1. amorphous In-Ga-Zn oxide (In:Ga:Zn = 2:1:1), H atom (neighbours In at 1.86 Å (which has 4 O); nearest O at 2.43 and 2.69 Å) with the most spin in its sphere at interstitial H (charge 0; as H on metal; nearest metals In at 1.9 Å, Ga at 2.5 Å, In at 3.0 Å, Zn at 3.2 Å and In at 3.3 Å): r²SCAN (remark: a learned potential made the glass; the structure isn't a minimum in HSE06; this form is never the stable one in HSE06) net s spin on the atom (in its PAW sphere) 0.173 electrons
2. amorphous oxide with a metal composition of In:Ga:Zn = 1:3:2, O atom (neighbours Ga at 1.95 Å (which has 4 O), Zn at 2.01 Å (4 O), Zn at 2.11 Å (4 O), In at 2.21 Å (6 O); 2.56 Å from the defect) at interstitial H (charge 0; as H on metal; nearest metals Zn at 1.6 Å, Ga at 2.5 Å, Zn at 2.8 Å, Ga at 3.0 Å and In at 3.2 Å): LAK on r2SCAN geometries (remark: a learned potential made the glass; the structure isn't a minimum in HSE06; this form is never the stable one in HSE06) net s spin on the atom (in its PAW sphere) 0.007 electrons, net p spin on the atom (in its PAW sphere) 0.132 electrons